Computed values

## gas-phase dissociative ionization e⁻ + SnH(vinyl) → SnH⁺ + C2H3 + 2 e⁻
PBE0-D3(BJ)//ωB97X-D3(BJ) results
remark: not checked against measurements
thermochemical threshold energy at 0 K: 10.02 eV

## gas-phase electron-impact dissociative ionization e + GaCl(AsH3) → Ga(AsH3)⁺ + Cl + 2e
ωB97M-V//ωB97X-D3(BJ) results
remark: not checked against measurements
thermochemical threshold energy at 0 K: 10.10 eV

## the gas-phase dissociative ionization e⁻ + PdOF → PdO⁺ + F + 2 e⁻
PBE0-D3(BJ)//ωB97X-D3(BJ) results
remark: not checked against measurements
thermochemical threshold energy at 0 K: 12.61 eV

## loss of H⁻ from SnH3(NiPr2) on gas-phase electron attachment to leave neutral SnH2(NiPr2)
PBE0-D3(BJ)//ωB97X-D3(BJ) results
remark: not checked against measurements
thermochemical threshold energy at 0 K: 2.25 eV

## SH⁻ formation from gaseous Ti(SH)4 by electron-induced ion-pair dissociation, leaving Ti(SH)3⁺
ωB97M-V//ωB97X-D3(BJ) results
remark: not checked against measurements
thermochemical threshold energy at 0 K: 8.56 eV

## the gas-phase dissociative ionization e⁻ + InMe2(acac) → InMe(acac)⁺ + CH3 + 2 e⁻, acac: acetylacetonato
ωB97M-V//ωB97X-D3(BJ) results
remark: not checked against measurements
thermochemical threshold energy at 0 K: 8.60 eV

## gas-phase dissociative electron attachment e⁻ + SeHMe → SeMe⁻ + H
PBE0-D3(BJ)//ωB97X-D3(BJ) results
remark: not checked against measurements
thermochemical threshold energy at 0 K: 1.45 eV

## gas-phase dissociative ionization e⁻ + dioxane → C4H7O2⁺ (SMILES [CH]1COCCO1) + H + 2 e⁻, parent molecule: 1,4-dioxane
B2GP-PLYP-D3(BJ)//ωB97X-D3(BJ) results
remark: this method's mean absolute error is over its lab check's limit
thermochemical threshold energy at 0 K: 10.41 eV

## gas-phase dissociative electron attachment e⁻ + Htfac → CF3C(OH)CHC(O)CH2⁻ (rearranged) + H, parent molecule: trifluoroacetylacetone (enol)
ωB97M-V//ωB97X-D3(BJ) results
remark: not checked against measurements
thermochemical threshold energy at 0 K: 1.12 eV

## ion-pair production in the gas phase (e + AsCl3 → AsCl2⁺ + Cl⁻ + e)
r²SCAN-D4//ωB97X-D3(BJ) results
remark: not checked against measurements
thermochemical threshold energy at 0 K: 8.26 eV

## gas-phase DEA reaction ReOCl3 + e⁻ → ReOCl2⁻ + Cl
ωB97M-V//ωB97X-D3(BJ) results
remark: not checked against measurements
thermochemical threshold energy at 0 K: 1.05 eV

## the gas-phase ion-pair formation e⁻ + CHBrI2 → CBrI2⁺ + H⁻ + e⁻
r²SCAN-D4//ωB97X-D3(BJ) results
remark: not checked against measurements
thermochemical threshold energy at 0 K: 10.51 eV

## gas-phase dissociative ionization e⁻ + AlHPh → AlPh⁺ + H + 2 e⁻
r²SCAN-D4//ωB97X-D3(BJ) results
remark: not checked against measurements
thermochemical threshold energy at 0 K: 9.53 eV

## gas-phase dissociative ionization e⁻ + MgEt(NH2) → Mg(NH2)⁺ + C2H5 + 2 e⁻
PBE0-D3(BJ)//ωB97X-D3(BJ) results
remark: not checked against measurements
thermochemical threshold energy at 0 K: 9.45 eV

## the gas-phase ion-pair formation e⁻ + ZnH(NHtBu) → Zn(NHtBu)⁺ + H⁻ + e⁻
PBE0-D3(BJ)//ωB97X-D3(BJ) results
remark: not checked against measurements
thermochemical threshold energy at 0 K: 10.08 eV

## loss of Cl⁻ from CFClI on gas-phase electron attachment to leave neutral CFI
PBE0-D3(BJ)//ωB97X-D3(BJ) results
remark: not checked against measurements
thermochemical threshold energy at 0 K: -0.56 eV

## gas-phase dissociative electron attachment e⁻ + LaCl2(SMe) → LaCl(SMe) + Cl⁻
r²SCAN-D4//ωB97X-D3(BJ) results
remark: not checked against measurements
thermochemical threshold energy at 0 K: 1.74 eV

## gas-phase dissociative electron attachment e⁻ + c-C4F7 → c-C4F6 + F⁻, parent molecule: heptafluorocyclobutyl radical
r²SCAN-D4//ωB97X-D3(BJ) results
remark: not checked against measurements
thermochemical threshold energy at 0 K: -0.79 eV

## gas-phase dissociative electron attachment e⁻ + SiF2(NMe2) → SiF(NMe2) + F⁻
ωB97M-V//ωB97X-D3(BJ) results
remark: not checked against measurements
thermochemical threshold energy at 0 K: 0.98 eV

## the gas-phase dissociative electron attachment e⁻ + As(NH2)2 → As(NH2) + NH2⁻
CCSD(T)//ωB97X-D3(BJ) results
remark: not checked against measurements; a ground state's spin is unsure
thermochemical threshold energy at 0 K: 2.07 eV

## gas-phase dissociative ionization e⁻ + ZnEt(OSiMe3) → Zn(OSiMe3)⁺ (rearranged) + C2H5 + 2 e⁻
B2GP-PLYP-D3(BJ)//ωB97X-D3(BJ) results
remark: not checked against measurements
thermochemical threshold energy at 0 K: 8.99 eV

## the gas-phase ion-pair formation e⁻ + WMe6 → WMe5⁺ + CH3⁻ + e⁻
r²SCAN-D4//ωB97X-D3(BJ) results
remark: not checked against measurements
thermochemical threshold energy at 0 K: 7.86 eV

## electron-induced heterolytic dissociation Mo(CO)(N2) → Mo(CO)⁻ + N2⁺ in the gas phase
ωB97M-V//ωB97X-D3(BJ) results
remark: not checked against measurements; unsure, as CCSD(T) disagrees; a ground state's spin is unsure; spin-contaminated
thermochemical threshold energy at 0 K: 15.75 eV

## gas-phase electron-impact dissociative ionization e + TeCl(NH2) → Te(NH2)⁺ + Cl + 2e
ωB97M-V//ωB97X-D3(BJ) results
remark: not checked against measurements; a ground state's spin is unsure
thermochemical threshold energy at 0 K: 10.91 eV

## gas-phase dissociative electron attachment e⁻ + SiH2(vinyl) → SiH(vinyl)⁻ + H
ωB97M-V//ωB97X-D3(BJ) results
remark: not checked against measurements
thermochemical threshold energy at 0 K: 1.81 eV

## the gas-phase dissociative ionization e⁻ + NI2 → NI + I⁺ + 2 e⁻
CCSD(T)//ωB97X-D3(BJ) results
remark: not checked against measurements
thermochemical threshold energy at 0 K: 11.50 eV

## loss of Cl⁻ from GaFCl2 on gas-phase electron attachment to leave neutral GaFCl
B2GP-PLYP-D3(BJ)//ωB97X-D3(BJ) results
remark: not checked against measurements
thermochemical threshold energy at 0 K: 0.58 eV

## the gas-phase dissociative electron attachment e⁻ + VCp → V⁻ + Cp
r²SCAN-D4//ωB97X-D3(BJ) results
remark: not checked against measurements
thermochemical threshold energy at 0 K: 3.10 eV

## gas-phase dissociative electron attachment e⁻ + Zr(NMe2)3 → Zr(NMe2)2 + NMe2⁻
B2GP-PLYP-D3(BJ)//ωB97X-D3(BJ) results
remark: not checked against measurements; a ground state's spin is unsure
thermochemical threshold energy at 0 K: 3.55 eV

## loss of Br⁻ from SiClBrI2 on gas-phase electron attachment to leave neutral SiClI2
r²SCAN-D4//ωB97X-D3(BJ) results
remark: not checked against measurements
thermochemical threshold energy at 0 K: 0.24 eV

## gas-phase ion-pair formation e⁻ + Si(SiMe3)F2 → Si(SiMe3)F⁺ + F⁻ + e⁻
B2GP-PLYP-D3(BJ)//ωB97X-D3(BJ) results
remark: not checked against measurements
thermochemical threshold energy at 0 K: 9.47 eV

## gas-phase EI fragmentation pathway SiClI3 + e⁻ → SiI3 + Cl⁺ + 2e⁻
PBE0-D3(BJ)//ωB97X-D3(BJ) results
remark: not checked against measurements
thermochemical threshold energy at 0 K: 17.15 eV